Calculations on the reaction Ru(EtCp)2 → Ru(EtCp)* + EtCp* (Ru(EtCp)2 = bis(ethylcyclopentadienyl)ruthenium) on Co(0001), with a full layer of H in fcc hollows (0.84 nm² cell, gas at 10 Pa) with transition-state theory on r2SCAN+rVV10 (remark: this method missed its lab check on sticking probabilities; a higher saddle may lie on the way; an unconfirmed saddle; another reaction may be faster; crowded by its periodic images; with estimated vibrations) yield a log10(A / s⁻¹) for the reaction from the adsorbed state at 250 °C of 12.5 and a decadic logarithm of the rate coefficient in s⁻¹ for reaction out of the adsorbed state at 250 °C of -8.4.

With transition-state theory on r2SCAN+rVV10, we obtain for the reaction Ge-H* + MoO2Cl2 → Ge-MoO2Cl* + HCl on Si0.5Ge0.5(100), with OH on each dimer's Si and H on its Ge, on alternate sides of the row (1.22 nm² cell, gas at 10 Pa) (remark: this method missed its lab check on sticking probabilities; a lower path may exist; a lower, reacted state exists; one random arrangement of the alloy; with estimated vibrations) a log10(A / s⁻¹) for the reaction from the adsorbed state at 250 °C of 12.7 and a decadic logarithm of the rate coefficient in s⁻¹ for reaction out of the adsorbed state at 250 °C of 2.9.

With transition-state theory on r2SCAN+rVV10, we obtain for the reaction CCTBA → C12H9Co2O6* + H* (by C-H scission; CCTBA = dicobalt hexacarbonyl tert-butylacetylene) at a full inhibitor layer of aniline (bound by aniline → C6H6N* + ½ H2; 1.9 per nm²) on clean Ru(0001) surface (1.57 nm² cell, gas at 10 Pa) (remark: not checked against measurements; from a constrained structure, not a true saddle; other bonds change too; the inhibitors move aside, over an unknown barrier; the top may be a constrained point on the way into the layer; with estimated vibrations) a log10(A / s⁻¹) for the reaction from the adsorbed state at 250 °C of 9.7 and a decadic logarithm of the rate coefficient in s⁻¹ for reaction out of the adsorbed state at 250 °C of 9.6.

Calculations on the reaction MoCl5 → MoCl4* + Cl* at a full inhibitor layer of FC6H4NH2 (bound by FC6H4NH2 + OH* → C6H5NF* + H2O; 3.6 per nm²) on amorphous Al$_{2}$O$_{3}$ with 7.2×10¹⁴ OH/cm² (1.11 nm² cell, gas at 10 Pa) with transition-state theory on r2SCAN+rVV10 (remark: not checked against measurements; an unconfirmed saddle; one patch of a glass that a learned potential made; the adsorbed precursor is ionized, so this holds only at about one per cell; the slab has a lower form; with estimated vibrations) yield a log10(A / s⁻¹) for the reaction from the adsorbed state at 400 °C of 10.3 and a decadic logarithm of the rate coefficient in s⁻¹ for reaction out of the adsorbed state at 400 °C of 0.6.

With transition-state theory on r2SCAN+rVV10, we obtain for the reaction [C5H4N]H* + MoO2Cl2 → [C5H4N]MoO2Cl* + HCl at a full inhibitor layer of pyridine (bound by pyridine → C5H4N* + H*; 2.0 per nm²) on amorphous MoO3 with 4.1 OH per nm² (a model of molybdenum's native oxide) (1.46 nm² cell, gas at 10 Pa) (remark: not checked against measurements; a structure isn't fully relaxed; from a constrained structure, not a true saddle; its electronic state is in doubt; one patch of a glass that a learned potential made; with estimated vibrations) a log10(A / s⁻¹) for the reaction from the adsorbed state at 400 °C of 13.2 and a decadic logarithm of the rate coefficient in s⁻¹ for reaction out of the adsorbed state at 400 °C of 3.0.

With transition-state theory on r2SCAN+rVV10, we obtain for the reaction O-[C4H12NSi]* + MoCl5 → O-MoCl4* + [C4H12NSi]Cl at a full inhibitor layer of bis(dimethylamino)dimethylsilane (bound by SiMe2(NMe2)2 + H* → SiC4H12N* + C2H7N; 1.7 per nm²), less one molecule per cell, on amorphous HfO2 with 6.7 OH per nm² (1.19 nm² cell, gas at 10 Pa) (remark: not checked against measurements; its electronic state is in doubt; one patch of a glass that a learned potential made; with estimated vibrations) a log10(A / s⁻¹) for the reaction from the adsorbed state at 400 °C of 13.2 and a decadic logarithm of the rate coefficient in s⁻¹ for reaction out of the adsorbed state at 400 °C of 7.0.

With transition-state theory on r2SCAN+rVV10, we obtain for the reaction Si2Cl6 → Si2Cl5* + Cl* at a full inhibitor layer of aniline (bound by aniline → C6H6N* + ½ H2; 5.4 per nm²) on clean Cu(111) surface (1.48 nm² cell, gas at 10 Pa) (remark: not checked against measurements; a surface atom is drawn up, over an unknown barrier; from a constrained structure, not a true saddle; its electronic state is in doubt; with estimated vibrations) a log10(A / s⁻¹) for the reaction from the adsorbed state at 400 °C of 13.0 and a decadic logarithm of the rate coefficient in s⁻¹ for reaction out of the adsorbed state at 400 °C of -18.9.

With transition-state theory on r2SCAN+rVV10, we obtain for the reaction [C5H5N]* + Ru(tmm)(CO)3 → [C5H5N]Ru(tmm)(CO)2* + CO (Ru(tmm)(CO)3 = tricarbonyl(trimethylenemethane)ruthenium) at a full inhibitor layer of pyridine (bound by pyridine → pyridine*; 1.9 per nm²), less one molecule per cell, on native-oxide model for ruthenium consisting of a disordered RuO$_{2}$ layer on Ru(0001) with 3.8 OH per square nanometre (1.57 nm² cell, gas at 10 Pa) (remark: not checked against measurements; from a constrained structure, not a true saddle; one patch of a glass that a learned potential made; other bonds change too; with estimated vibrations) a log10(A / s⁻¹) for the reaction from the adsorbed state at 250 °C of 13.1.

Calculations on the reaction Hf(MeCp)2Me(OMe) → HfC13H17O(Cl)* + CH3* (in which the surface's Si-Cl bond parts, with what it took from the surface in brackets; Hf(MeCp)2Me(OMe) = methoxo(methyl)bis(methylcyclopentadienyl)hafnium) on Si(100)-(2×1), with one Cl on each dimer atom (1.18 nm² cell, gas at 10 Pa) with transition-state theory on r2SCAN+rVV10 (remark: this method missed its lab check on sticking probabilities; with estimated vibrations) yield a log10(A / s⁻¹) for the reaction from the adsorbed state at 250 °C of 11.8 and a decadic logarithm of the rate coefficient in s⁻¹ for reaction out of the adsorbed state at 250 °C of -5.4.

Calculations on the reaction [C12H28NSi]* + Ru(EtCp)2 → EtCp* + [C12H28NSi]Ru(EtCp)* (Ru(EtCp)2 = bis(ethylcyclopentadienyl)ruthenium) at a full inhibitor layer of (dimethylamino)dimethyl(octyl)silane (bound by SiMe2(nOct)(NMe2) → SiC12H28N* + ½ H2; 1.1 per nm²), less one molecule per cell, on pristine TiN(100) (1.78 nm² cell, gas at 10 Pa) with transition-state theory on r2SCAN+rVV10 (remark: not checked against measurements; from a constrained structure, not a true saddle; its electronic state is in doubt; with estimated vibrations) yield a log10(A / s⁻¹) for the reaction from the adsorbed state at 250 °C of 13.5 and a decadic logarithm of the rate coefficient in s⁻¹ for reaction out of the adsorbed state at 250 °C of -37.4.

With transition-state theory on r2SCAN+rVV10, we obtain for the reaction Ru(tmm)(CO)3 → Ru(tmm)(CO)2* + CO (Ru(tmm)(CO)3 = tricarbonyl(trimethylenemethane)ruthenium) on hydroxylated hexagonal La2O3(0001), with 10.0 OH per nm² (1.20 nm² cell, gas at 10 Pa) (remark: this method missed its lab check on sticking probabilities; a lower path may exist; includes a rearrangement of the surface; other bonds change too; the slab has a lower form; the surface has many forms, and lower ones may exist; with estimated vibrations) a log10(A / s⁻¹) for the reaction from the adsorbed state at 250 °C of 11.9 and a decadic logarithm of the rate coefficient in s⁻¹ for reaction out of the adsorbed state at 250 °C of -2.9.

With transition-state theory on r2SCAN+rVV10, we obtain for the reaction Mo(CO)6 → Mo(CO)5* + CO* at a full inhibitor layer of diethyl sulfide (bound by Et2S → C2H5S* + C2H5*; 2.6 per nm²) on clean Mo(110) surface (1.54 nm² cell, gas at 10 Pa) (remark: not checked against measurements; from a constrained structure, not a true saddle; other bonds change too; the inhibitors move aside, over an unknown barrier; the top may be a constrained point on the way into the layer; with estimated vibrations) a log10(A / s⁻¹) for the reaction from the adsorbed state at 250 °C of 9.4 and a decadic logarithm of the rate coefficient in s⁻¹ for reaction out of the adsorbed state at 250 °C of -2.1.

Calculations on the reaction [C2H5O]* + MoO2Cl2 → Cl* + [C2H5O]MoO2Cl* at a full inhibitor layer of ethanol (bound by EtOH → C2H5O* + ½ H2; 6.7 per nm²), less one molecule per cell, on bare W(110) (1.48 nm² cell, gas at 10 Pa) with transition-state theory on r2SCAN+rVV10 (remark: not checked against measurements; from a constrained structure, not a true saddle; the adsorbed precursor is ionized, so this holds only at about one per cell; the reference layer relaxed to a lower form; the top may be a constrained point on the way into the layer; with estimated vibrations) yield a log10(A / s⁻¹) for the reaction from the adsorbed state at 400 °C of 12.0 and a decadic logarithm of the rate coefficient in s⁻¹ for reaction out of the adsorbed state at 400 °C of 10.2.

With transition-state theory on r2SCAN+rVV10, we obtain for the reaction O-[C3H9Si]* + GaCl3 → O-GaCl2* + [C3H9Si]Cl at a full inhibitor layer of (dimethylamino)trimethylsilane (bound by SiMe3(NMe2) + H* → SiC3H9* + C2H7N; 2.8 per nm²), less one molecule per cell, on amorphous SiO$_{2}$ with 4.1×10¹⁴ OH/cm² (1.45 nm² cell, gas at 10 Pa) (remark: not checked against measurements; one patch of a glass that a learned potential made; the slab has a lower form; with estimated vibrations) a log10(A / s⁻¹) for the reaction from the adsorbed state at 250 °C of 13.1 and a decadic logarithm of the rate coefficient in s⁻¹ for reaction out of the adsorbed state at 250 °C of -2.6.

Calculations on the reaction O-H* + HfCl4 → O-HfCl3* + HCl at a full inhibitor layer of butylphosphonic acid (bound by BuPO3H2 + OH* → PC4H10O3* + H2O; 1.4 per nm²), less one molecule per cell, on native oxide of tungsten, modeled as amorphous WO$_{3}$ with 4.1 OH per nm² (1.46 nm² cell, gas at 10 Pa) with transition-state theory on r2SCAN+rVV10 (remark: not checked against measurements; one patch of a glass that a learned potential made; with estimated vibrations) yield a log10(A / s⁻¹) for the reaction from the adsorbed state at 250 °C of 13.1 and a decadic logarithm of the rate coefficient in s⁻¹ for reaction out of the adsorbed state at 250 °C of 7.9.

With transition-state theory on r2SCAN+rVV10, we obtain for the reaction Si2H6 → SiH3* + SiH3* on unpassivated, adsorbate-free p(2x2) Ge(100) with asymmetric surface dimers (1.28 nm² cell, gas at 10 Pa) (remark: this method missed its lab check on sticking probabilities; a higher saddle may lie on the way; a lower path may exist; an unconfirmed saddle; with estimated vibrations) a log10(A / s⁻¹) for the reaction from the adsorbed state at 250 °C of 11.4 and a decadic logarithm of the rate coefficient in s⁻¹ for reaction out of the adsorbed state at 250 °C of 4.1.